Computed values

Formula, Symmetry, Functional, E_f [eV atom⁻¹]
Ta₅As₂P₃, "P6̄m2, hexagonal", LDA, -0.86
Sr₃AsClBr₂, "P4/mmm, tetragonal", PBEsol, -1.98
AuAgF₆, "R3̄, rhombohedral", PBEsol, -1.05
ZrGe3Si2N8, R-3m, PET-OMat-S (machine-learned potential), -0.40